With PBEsol on HSE06 geometries, we obtain for the germanium–oxygen complex (Ge<sub>Si</sub>–O<sub>i</sub>) in beta-trisilicon tetranitride (defect charge -1, electron spin 1/2, point symmetry ~C1) (remark: this charge is never the stable one) an integrated spin density summed over all Ge sites of 0.00 electrons, an integrated spin density summed over all N sites of 0.34 electrons, an integrated spin density summed over all O sites of 0.66 electrons and an integrated spin density summed over all Si sites of 0.00 electrons.
Calculations on the germanium–vacancy complex (Ge<sub>Si</sub>–V<sub>Si</sub>) in diamond cubic elemental silicon (space group Fd-3m, #227) (+1 charge state, S = 1/2, symmetry close to Cs) with HSE06 hybrid DFT (remark: sensitive to the k-mesh) yield an integrated spin density summed over all Ge sites of 0.06 electrons and an integrated spin density summed over all Si sites of 0.94 electrons.
Calculations on the germanium vacancy (V<sub>Ge</sub>) in zinc-blende SiGe (ordered alloy, charge state -1, S = 1/2, approximately Cs symmetry) with HSE06 hybrid DFT (remark: a lower, rearranged state exists; the state is in doubt; the ground state is unsure) yield an integrated spin density summed over all Ge sites of 0.29 electrons and an integrated spin density summed over all Si sites of 0.71 electrons.
With HSE06 hybrid DFT, we obtain for the germanium vacancy (V<sub>Ge</sub>) in rutile germanium(IV) oxide (defect charge -3, electron spin 1/2, point symmetry ~C1) an integrated spin density summed over all Ge sites of -0.02 electrons and an integrated spin density summed over all O sites of 1.02 electrons.